Computed values

Q: What does r2SCAN give for Mn2HfGeN4 [Cm] (remark: not the ground state)?
A: The average Mn-site bond length (3 nearest neighbors) is 2.089 angstrom.